Calculations on rupture of the Si–Ge bond of Si(GeH3)(OH)2-GeH3 (a molecular model of SiGe) in water on attack by HO2⁻ (whose O–O linkage stays intact) (associative attack at 1 molar etchant, with 3 more water molecules included explicitly) with LC-ωPBE-D3(BJ)/SMD//B3LYP-D4 (remark: this method missed its lab check) yield a Gibbs free energy of association of the separated reactants into the reactant complex at 25 °C of -15.0 kJ mol⁻¹, a G_rel of the 1st TS (forming Si–O bond, 25 °C, zero at separated reactants) of 28.7 kJ mol⁻¹, a G(first intermediate, adduct) − G(separated reactants) at 25 °C of 6.5 kJ mol⁻¹, a free energy of the second transition state (Si–Ge bond breaking) relative to the isolated reactants at 25 °C of 19.4 kJ mol⁻¹, a ΔG(IM2) relative to isolated reactants (bond cleaved, new group on central atom, T = 25 °C) of 1.5 kJ mol⁻¹ and a G(TS3, H transfer) − G(isolated reactants) at 25 °C of 11.0 kJ mol⁻¹.

Calculations on an In atom (bonded to 5 O; to 6 O without the defect; 2.28 Å from the defect) at an O vacancy (charge +2; the missing O was bonded to 3 In; nearest metals In at 2.3 Å, In at 2.5 Å, In at 2.6 Å, In at 2.6 Å and Ga at 3.5 Å) in In-Ga-O in the amorphous phase (In:Ga at. ratio 3:1) with DFT-r2SCAN (remark: such values missed their lab check, which had only other elements; a learned potential made the glass) yield a ¹¹⁵In NMR quadrupolar coupling parameter C_Q of -194 MHz and an EFG tensor asymmetry of 0.79.